ScZrNi$_4$Al$_2$ (space group P-6m2) was studied in SevenNet-l3i5 (machine-learned potential), where its lowest optical phonon at the zone centre (negative if imaginary) equals 98.29 cm⁻¹.
CuSnSb$_2$ (space group I-42d) was studied in PET-OMAD-S (machine-learned potential), where its lowest optical phonon at the zone centre (negative if imaginary) equals 34.58 cm⁻¹.
La$_4$SbP$_2$Se (space group P2/m) was studied in MACE-MPA-0 (machine-learned potential), where its lowest optical phonon at the zone centre (negative if imaginary) equals 70.23 cm⁻¹.
Within PBEsol, Ba$_6$Mo$_2$N$_6$O (space group R-3) is found to have a lowest optical phonon at the zone centre (negative if imaginary) of 53.87 cm⁻¹.
Within SevenNet-l3i5 (machine-learned potential), Ti$_4$FeAl$_2$O (space group P-3m1) is found to have a lowest optical phonon at the zone centre (negative if imaginary) of 48.75 cm⁻¹.
KCdCl$_2$Br (space group P4/mmm) was studied in PBEsol, where its lowest optical phonon at the zone centre (negative if imaginary) equals -50.77 cm⁻¹, its mean electronic relative permittivity equals 3.543, its long-wavelength refractive index (mean over directions) equals 1.882 and its birefringence (extraordinary less ordinary index) equals 0.070.
Within SevenNet-0 (machine-learned potential), Rh$_2$AgGe (space group Fm-3m) is found to have a lowest optical phonon at the zone centre (negative if imaginary) of 108.2 cm⁻¹.
LaScAl$_2$O$_6$ (space group P4/mmm) was studied in PBEsol, where its lowest optical phonon at the zone centre (negative if imaginary) equals -239.1 cm⁻¹.
TiPt$_2$Al$_5$ (space group P2/m) was studied in EAM (force field), where its lowest optical phonon at the zone centre (negative if imaginary) equals 73.07 cm⁻¹.
Within PBEsol, HfMn$_2$As$_2$ (space group I4/mmm) is found to have a lowest optical phonon at the zone centre (negative if imaginary) of 72.61 cm⁻¹.
Within r2SCAN, InAlPSb (space group P-4m2) is found to have a lowest optical phonon at the zone centre (negative if imaginary) of 42.56 cm⁻¹.
SrAuP (space group P-6m2) was studied in PET-OMat-S (machine-learned potential), where its lowest optical phonon at the zone centre (negative if imaginary) equals 42.98 cm⁻¹.
Within PET-OMAD-S (machine-learned potential), ZnZrPd$_2$ (space group P6$_3$/mmc) is found to have a lowest optical phonon at the zone centre (negative if imaginary) of 69.46 cm⁻¹.
Within SevenNet-0+D3(BJ) (machine-learned potential), Cu$_2$Sc$_2$SiGeSe$_8$ (space group C2) is found to have a lowest optical phonon at the zone centre (negative if imaginary) of 32.46 cm⁻¹.
Within HSE06, GdPdSn (space group P-62m) is found to have a lowest optical phonon at the zone centre (negative if imaginary) of 87.05 cm⁻¹.
La2Y2Ge2O (space group I4/mmm) was studied in r2SCAN, where its lowest optical phonon at the zone centre (negative if imaginary) equals 81.23 cm⁻¹.
Within HSE06+D3(BJ), C$_{16}$H$_6$F$_4$N$_2$O$_2$ (space group P2$_1$/c) (at a pressure of 2 GPa) is found to have a lowest optical phonon at the zone centre (negative if imaginary) of 48.71 cm⁻¹.
Within PET-OMat-S (machine-learned potential), MnFeCoNi$_5$ (space group P4/mmm) is found to have a lowest optical phonon at the zone centre (negative if imaginary) of 153.8 cm⁻¹.
Within PET-OMAD-S (machine-learned potential), Bi$_9$Se$_4$S$_2$ (space group P-1) is found to have a lowest optical phonon at the zone centre (negative if imaginary) of 31.08 cm⁻¹.
WSnPt$_2$S$_8$ (space group C2/m) was studied in PET-OMat-S (machine-learned potential), where its lowest optical phonon at the zone centre (negative if imaginary) equals -57.44 cm⁻¹.
CsNa$_2$Cl$_3$ (space group P-3m1) was studied in r2SCAN, where its lowest optical phonon at the zone centre (negative if imaginary) equals 59.21 cm⁻¹.
Ta$_2$SnO$_6$ (space group C2/m) was studied in MACE-MPA-0 (machine-learned potential), where its lowest optical phonon at the zone centre (negative if imaginary) equals -75.49 cm⁻¹.
Within HSE06, Zr$_3$In$_2$Ga (space group P4/mmm) is found to have a lowest optical phonon at the zone centre (negative if imaginary) of 77.25 cm⁻¹.
Within PET-OMat-S (machine-learned potential), SrMgZrVO$_6$ (space group F-43m) is found to have a lowest optical phonon at the zone centre (negative if imaginary) of -245.8 cm⁻¹.
Within PET-OMat-S (machine-learned potential), RuPt2Ni2Ga5 (space group P4mm) is found to have a lowest optical phonon at the zone centre (negative if imaginary) of 37.39 cm⁻¹.
chromium diphosphide (CrP$_2$) (space group P6$_3$/mmc) was studied in PBEsol, where its lowest optical phonon at the zone centre (negative if imaginary) equals 116.2 cm⁻¹.
Within HSE06, Sc$_4$CSb$_2$ (space group I4/mmm) is found to have a lowest optical phonon at the zone centre (negative if imaginary) of 92.28 cm⁻¹.
LuHgPb (space group P6$_3$/mmc) was studied in MACE-MPA-0 (machine-learned potential), where its lowest optical phonon at the zone centre (negative if imaginary) equals -36.56 cm⁻¹.
Ca$_2$PI (space group P3m1) was studied in LDA, where its lowest optical phonon at the zone centre (negative if imaginary) equals 65.66 cm⁻¹.
ScAsS4 (space group I-4) was studied in HSE06 (remark: doubtful: it relaxed to a cell whose proportions differ from the given one's by over 8%), where its lowest optical phonon at the zone centre (negative if imaginary) equals 68.71 cm⁻¹.
Si2H2Cl4 (space group P21/c) (at 6 GPa) was studied in LDA, where its lowest optical phonon at the zone centre (negative if imaginary) equals 60.55 cm⁻¹.
Within PBEsol, Fe$_5$Ir$_4$ (space group I4/mmm) (remark: not the ground state) is found to have a lowest optical phonon at the zone centre (negative if imaginary) of 112.6 cm⁻¹.